compacted amorphous SiO2, one CO molecule, guest stationary in the most stable position of one cell, its centre 2.42 Å from the nearest atom of the empty glass, nearest guest–host pair C–O at 2.60 Å by r²SCAN+rVV10 (remark: the glass is a bond-switching model) → harmonic wavenumber of the guest with the glass held still (highest mode) 2200 cm-1, harmonic wavenumber of the guest with the glass held still (2nd highest mode) 270 cm-1, harmonic wavenumber of the guest with the glass held still (3rd highest mode) 220 cm-1, harmonic wavenumber of the guest with the glass held still (4th highest mode) 140 cm-1, harmonic wavenumber of the guest with the glass held still (5th highest mode) 120 cm-1, harmonic wavenumber of the guest with the glass held still (6th highest mode) 100 cm-1